| formula | space group | system | theory | remark | result |
|---|---|---|---|---|---|
| single P atom adsorbed on Cu(110) | - | - | transition-state theory on PBEsol with r2SCAN+rVV10's prefactor | the same calculation in r2SCAN+rVV10 missed its lab check on barriers | rate per path of hopping in the second easiest direction (25 °C) 8.2e-17 s⁻¹; rate per path of hopping in the second easiest direction (100 °C) 4.8e-11 s⁻¹; rate per path of hopping in the second easiest direction (250 °C) 0.00018 s⁻¹; rate per path of hopping in the second easiest direction (400 °C) 0.78 s⁻¹ |
| indium gallium oxide (amorphous, 1 In per 1 Ga) | - | O atom (bonded to 2 In and 1 Ga at 1.84 to 2.13 Å), defect-free, quenched sample 8 | r2SCAN with semicore states | such values missed their lab check; a learned potential made the glass | quadrupole coupling C_Q of ¹⁷O 5.52 MHz |
| 4H-CSi | - | H in an interstitial position paired with vanadium at the Si position, 4H polytype, charge -1, spin 1/2, on the hexagonal site of Si, about Cs symmetry, nucleus: V with 1 H at 1.66 Å and 4 C at 1.97 to 2.07 Å, part of the defect and with the most spin | HSE06 hybrid DFT | not checked against measurements; a mean over unlike nuclei or directions; the sign means little, as η is near 1 | quadrupole coupling eQVzz/h of ⁵¹V 10.4 MHz; field-gradient asymmetry η 0.91 |
| indium zinc oxide (amorphous, 1 In per 5 Zn) | - | O atom (bonded to 2 In and 2 Zn at 1.99 to 2.17 Å), defect-free, quenched sample 4 | r2SCAN with semicore states | such values missed their lab check; a learned potential made the glass | quadrupole coupling C_Q of ¹⁷O 2.88 MHz |
| reaction MoCp(CO)2(NO)* → Mo(CO)2(NO)* + (Cp)* on Mo(110) precovered with 4.6 NH per nm² | - | 1.75 nm² cell | r2SCAN+rVV10//rev-vdW-DF2 | the same calculation in rev-vdW-DF2 missed its lab check on clean surfaces' barriers; the barrier may be far too high, as the path may not begin at the reactant's lowest pose; DFT didn't follow the whole path | energy of the transition state relative to the gas-phase reactant -3.19 eV |
| wurtzite GaN | #186 | (H(i)–P(N)) defect complex, net spin 1 μB at charge 0 and 0 μB at charge -1, in a metastable form at charge 0 | HISS | one charge is never the lowest (negative U); such barriers missed their lab check, and real ones can be far lower | classical capture barrier from the configuration-coordinate curves (electron capture at charge 0) 0.12 eV; Marcus capture barrier (electron capture at charge 0) 0.28 eV; Marcus capture barrier (hole capture at charge -1) 0.33 eV |
| InGaZnO4 in the amorphous state | - | reaction Zn-O + HBr → Zn-Br + H-O of one molecule with one Zn-O bond, at one 1.97 Å bond picked for a low product, with the attacked Zn bonded to 4 O, and the leaving O to 2 Zn and 2 In at angles of 84°, 113° and 166° to the bond, in the product | r2SCAN+rVV10 | a learned potential made the glass; other bonds change too; the molecule falls apart with no barrier; the attacked bond doesn't fully break | distance from the attacked Zn to the leaving O 2.13 Å; distance from the attacked Zn to the molecule's Br 2.72 Å; distance from the molecule's Br to the transferred H 2.96 Å; distance from the leaving O to the transferred H 0.99 Å |
| ordered Hf0.5Zr0.5O2 | #7 | (Si(Hf)–Al(Hf)) defect complex, polar orthorhombic phase, Hf and Zr in alternate (001) planes, charge -1, atom: O with 1 Si at 1.66 Å, 1 Al at 1.88 Å and 1 Zr at 2.28 Å, 1.7 Å from the defect | PBEsol ΔSCF on r2SCAN geometries | such values missed their lab check | core-level O 1s binding-energy shift (relative to the same site in the perfect crystal) 0.82 eV; core-level O 1s binding-energy shift (relative to the mean over O's sites in the perfect crystal) 0.59 eV |
| wurtzite GaN co-doped with Be (8.33% of cation sites) and Si (8.33% of cation sites) | - | stress-free, one quasi-random Ga40Be4Si4N48 cell, lowest unconstrained path found for polarization reversal in 48 formula units | r2SCAN+rVV10 | not checked against measurements | switching barrier 104.9 meV per formula unit |
| gas-phase dissociative electron attachment e⁻ + AsMe2(NEt2) → AsMe2⁻ + NEt2 | - | - | ωB97M-V//ωB97X-D3(BJ) | not checked against measurements | thermochemical threshold energy at 0 K 1.72 eV |
| bixbyite In2O3 | #206 | Te(O) defect, charge +1, spin 1/2, about C1 symmetry, nucleus: In with 6 O at 2.12 to 2.25 Å, 4.24 Å from the atom with the most spin | DD-PBE0 on HSE06 geometries | this charge is never the stable one | quadrupole coupling eQVzz/h of ¹¹⁵In 152 MHz; net spin on the atom (in its Voronoi cell) 0.007 electrons |
| monoclinic O2Zr | - | (Ta(Zr)–Sr(Zr)) defect complex, charge 0, spin 1/2, about C1 symmetry, nucleus: Zr with 7 O at 2.03 to 2.47 Å, 2.04 Å from the atom with the most spin | HSE06 hybrid DFT | this charge is never the stable one; the isotropic part is numerically unsure by about 3 MHz; the isotropic part lacks core polarization | isotropic ⁹¹Zr hyperfine coupling a 14.8 MHz |
| A-La2O3 | - | Co(La) defect, charge +1, spin 5/2, about C3v symmetry, nucleus: Co with 4 O at 1.79 to 1.84 Å, part of the defect and with the most spin | PBEsol on HSE06 geometries | not checked against measurements | quadrupole coupling eQVzz/h of ⁵⁹Co 66.8 MHz |
| beta-Ga2O3 | C2/m | Fe on Ga's site next to Zn on Ga's site, charge 0, spin 2, on the Ga site with 4 O at a mean 1.84 Å and the Ga site with 6 O at a mean 2.00 Å, about C1 symmetry, nucleus: Fe with 6 O at 1.75 to 2.13 Å, part of the defect and with the most spin | HSE06 hybrid DFT | transition-metal guests' couplings missed their lab check; the orbital term is left out, and may be large | isotropic ⁵⁷Fe hyperfine coupling a -18.7 MHz; axial ⁵⁷Fe hyperfine coupling b (A∥ = a + 2b) -3.72 MHz |
| hexagonal GeO2 | - | vanadium in an interstitial position, in the lowest form on its migration path | HSE06 hybrid DFT | a rival form or path lies close; the supercell may bias an open shell's anisotropy; not checked against measurements | lowest principal value of the elastic dipole (positive if it expands the crystal) (charge +2, Fermi level at the valence band top) -1.0 eV; middle principal value of the elastic dipole (positive if it expands the crystal) (charge +2, Fermi level at the valence band top) 1.9 eV; highest principal value of the elastic dipole (positive if it expands the crystal) (charge +2, Fermi level at the valence band top) 4.2 eV |
| gas-phase H2S oxidative addition at the iridium center of [Ir(acac)(CO)2] affording [IrH(acac)(SH)(CO)2] | - | acac: acetylacetonate | ωB97X-D3(BJ) | - | S-H distance (broken bond, in the product) 2.75 Å; S-H Mayer bond order (broken bond, in the product) 0.04; Ir-S distance (new bond in the product) 2.36 Å; Ir-S Mayer bond order (new bond in the product) 0.85; Ir-H distance (new bond in the product) 1.57 Å; Ir-H Mayer bond order (new bond in the product) 0.86 |
| ferroelectric Pca2_1 ZrO2(001) film sandwiched between Mo(110) electrodes under short-circuit conditions | - | 8 cation planes thick, bcc Mo strained to fit the film, abrupt single-domain model, polarization counted from cubic fluorite, with 1 O added for each outermost cation at its top interface, polarized toward the top interface | TASK on r2SCAN+rVV10 geometries | not checked against measurements | shift of the top interface's electron barrier from the stoichiometric interface's 0.03 eV |
| O2* → 2 O* over MeCp-covered Ir(211) at a MeCp density of 1.6 nm⁻² | - | 1.82 nm² cell | RPBE//rev-vdW-DF2 | an adsorbed state may be short-lived; no saddle was found on the path | energy of the proposed path's top above the adsorbed reactant 0.00 eV |
| Σ5 (310)[001] symmetric tilt coincidence-site-lattice boundary in CsCl-type RhAl with Mg occupying the Al site | - | one solute atom per 0.84 nm² | DFT (PBEsol) | not checked against measurements | Rice-Wang change in the work of separation per solute atom (negative if embrittling) (solute at its most stable site on either fracture surface) -0.24 eV |
| parallel bilayer of GaSe-type AlSe sliding from AbbA BccB to AbbA CaaC stacking | - | sites lettered from the bottom, anions in capitals | optB86b-vdW | not checked against measurements; sensitive to the choice of valence shells | energy of a shear domain wall (Frenkel-Kontorova model) 0.634 eV/nm; energy of a tensile domain wall (Frenkel-Kontorova model) 1.028 eV/nm; width of a tensile domain wall (Frenkel-Kontorova model) 7.11 nm |
| oxygen vacancy (V_O) close to the interface between amorphous La2O3 and amorphous SiO2 | - | 6.1 Å into the amorphous La2O3 from interface 1, total charge +2, reaction: H in the O vacancy + H on a nearby anion → the vacancy + H2 | HISS | one path at one site in one model; the end is hardly a minimum; not checked against measurements | reverse barrier 0.02 eV; reaction energy (final less initial state) 1.33 eV |
| formation of RhH(Me-amd)(OH)(CO)2 from Rh(Me-amd)(CO)2 and H2O by gas-phase oxidative addition | - | Me-amd: N,N'-dimethylacetamidinate | transition-state theory with Eckart tunneling on PW6B95-D3(BJ)//ωB97X-D3(BJ) | the same calculation in ωB97M-V missed its lab check on rates; may be far slower at low pressure | log10 of the rate constant in cm³ molecule⁻¹ s⁻¹ (100 °C, high-pressure limit) -39.0; log10 of the rate constant in cm³ molecule⁻¹ s⁻¹ (200 °C, high-pressure limit) -33.7; log10 of the rate constant in cm³ molecule⁻¹ s⁻¹ (300 °C, high-pressure limit) -30.1; log10 of the rate constant in cm³ molecule⁻¹ s⁻¹ (400 °C, high-pressure limit) -27.6 |
| As dangling bond (backed by two Ga) with added SH near the interface of Al2O3 on As-terminated GaAs(001) | - | 0.7 Å into the GaAs from interface 1, the upper As-terminated (001) face of GaAs against Al2O3 | TASK | one site in one model; one charge is only metastable; a lower structure may be missing; the passivant doesn't stay bonded at the defect; the defect moves or rebonds away from this site; the same calculation in HSE06 missed its lab check | transition level above valence band of GaAs (+1/0) -0.88 eV |
| α-Al2O3 | - | (O(i)–Ge(Al)) defect complex, charge 0, spin 1/2, about C1 symmetry, nucleus: Ge with 6 O at 1.83 to 2.03 Å, part of the defect, 2.77 Å from the atom with the most spin | r2SCAN on HSE06 geometries | this charge is never the stable one | quadrupole coupling eQVzz/h of ⁷³Ge 30.3 MHz; net spin on the atom (in its Voronoi cell) -0.006 electrons |
| cubic GaSb | #216 | substitutional Cd on the Ga site at the Ga-core 90° Shockley partial, Burgers vector 1/6⟨112⟩, line along ⟨110⟩, glide plane (111), core structure: glide set, with the double-period reconstruction, one defect per 17.3 Å of line | r2SCAN meta-GGA | not checked against measurements; includes the potential of a charged line, which depends on the cell | transition level above the bulk valence band (0/-1, at the core) 0.13 eV |
| reaction Al(CH3CH(CH2)CH3)I2* → Al(CH3CH(CH2)CH3)I* + I* on Al/Cu-terminated θ-CuAl2(101) | - | - | r2SCAN+rVV10//rev-vdW-DF2 | the same calculation in rev-vdW-DF2 missed its lab check | activation barrier from the adsorbed reactant 0.00 eV; energy of the transition state relative to the gas-phase reactant -2.17 eV |
| reaction TiCp2* → Ti(Cp)* + (Cp)* on Si-terminated TiSi(210) (axes b < c < a) | - | - | optB88-vdW//rev-vdW-DF2 | the same calculation in rev-vdW-DF2 missed its lab check; the surface itself rearranges; DFT didn't follow the whole path | activation barrier from the adsorbed reactant 0.68 eV |
| reaction Rh(EtCp)(chd)* → Rh(chd)* + (EtCp)* on Rh(100) | - | chd: 1,3-cyclohexadiene | RPBE//rev-vdW-DF2 | the path may rise further; only an estimate, as no saddle converged | energy of the transition state relative to the gas-phase reactant 0.43 eV |
| a-InGaZnO (In:Ga:Zn = 3:1:1) | - | O atom (bonded to 3 In and 1 Zn; 2.38 Å from the defect) at an O vacancy (charge +2; the missing O was bonded to 2 In and 1 Ga; nearest metals Ga at 1.7 Å, In at 2.1 Å, In at 2.3 Å, In at 3.2 Å and Ga at 3.3 Å) | HSE06 on r2SCAN geometries | such values missed their lab check; a learned potential made the glass | quadrupole coupling C_Q of ¹⁷O -1.69 MHz |
| cluster of 4 Pt atoms on a single layer of 1T-PtSe2 | - | - | r2SCAN+rVV10 | this method missed its lab check; reactions weren't searched for, so a lower one may exist | energy of a form that breaks surface bonds, relative to the lowest intact form -0.09 eV |
| OH/H-terminated Si(100)-(2×1) (one of each per dimer, all OH on the same side of the dimer row) | - | surface O atom (bonded to Si, and to Mo of the adsorbate; 0.1 Å above the adsorbate-free surface's top heavy atom) beside reacted Mo(NtBu)2(NMe2)2 (turned into C12H31MoN4 (with H from the slab, on O)), coverage 0.42 per nm² | PBEsol ΔSCF on r2SCAN+rVV10 geometries | its lab check passed, but had no case like this; the surface is metastable, as it has a lower form; other products may be lower | core-level O 1s binding energy (from the vacuum level of the adsorbate-free surface, calibrated to one measured line) 534.79 eV |
| orthorhombic Si2Zr | #63 | Cu(Zr) defect, rich limits set by the pure elements or spontaneous vacancies, ignoring other compounds | r2SCAN meta-GGA | not checked against measurements | solution energy (Zr-rich, Cu from bulk Cu) 3.31 eV; solution energy (Si-rich, Cu from bulk Cu) 1.72 eV |